DFT results

We ran r2SCAN on CaNiGe (No. 109) and found that its ΔEf is -0.5 eV per atom.

We ran r²SCAN+rVV10 on C7H4N2O2Se (No. 4) and found that its Pugh's ratio B/G is 2.45, its longitudinal sound velocity is 3.25 km/s, its transverse speed of sound is 1.67 km/s, its average sound velocity is 1.87 km/s, its T_Debye is 246 K and its κph,min is 0.72 W/mK.

We ran r2SCAN on AlHf4N2S (No. 187) and found that its elastic tensor component C11 is 305 GPa, its elastic tensor component C12 is 98.4 GPa, its elastic tensor component C13 is 122 GPa, its elastic tensor component C33 is 303 GPa and its elastic tensor component C44 is 137 GPa.

We ran r²SCAN+rVV10 on Na3Pa2ZrTe6 (No. 12) and found that its volume per atom is 30 Å³/atom.

When PbPd(BO3)2 (No. 148) is calculated with HSE06, the calculated minimum vertical gap between the valence and conduction bands is 2.78 eV, the calculated energy gap including spin-orbit interaction is 2.67 eV and the calculated lowest direct energy gap with spin–orbit effects is 2.76 eV.

We ran r2SCAN on Sc6Fe (No. 62) and found that its largest spin magnetic moment in an atom-centered sphere is 0.32 μB, its splitting between spin-up and spin-down bands averaged over the top 1 eV of filled states is 0.019 eV, its mean spin-splitting energy over the first 1 eV of the unoccupied bands is 0.015 eV and its altermagnetic stabilisation energy, min E_other − min EAM is 2.2 meV per magnetic atom.

We ran r²SCAN+U on RbCr2SnO8 (No. 12) and found that its net magnetic moment μ is 0.1 Bohr magnetons per atom.

We ran r2SCAN on MgNb2O6 (P42/mnm) and found that its m* of holes parallel to the (001) plane is 1.8 mₑ and its m*h,∥c is 2.5 mₑ.

We ran r²SCAN+rVV10 on NaMgSbSe3 (No. 11) and found that its Mg NQCC (absolute value) is 2.90 MHz, its highest pure quadrupole resonance frequency of magnesium is 0.850 MHz, its electric field gradient Vzz at Sb is 1.60 ×10²¹ V/m², its Sb quadrupolar asymmetry parameter ηQ is 0.54, its Sb NQCC (absolute value) is 21.0 MHz and its highest pure quadrupole resonance frequency of antimony is 6.00 MHz.

When Yb2Te2S2O13 (P-1) is calculated with r2SCAN, the E_above_hull is 0.0 meV per atom, the cohesive energy (E_coh) is 4.68 eV per atom, the crystal density is 5.22 g/cc and the ΔHf (incl. SOC) is -1.976 eV per atom.

When Cs4SrNp3O12 (No. 229) is calculated with r2SCAN, the effective mass of electrons is 3.60 mₑ.

We ran r²SCAN+U on CrNbF6 (No. 139) and found that its Bader partial charge averaged over Cr sites is 1.67 e, its Bader partial charge averaged over Nb sites is 2.75 e and its Bader partial charge averaged over F sites is -0.74 e.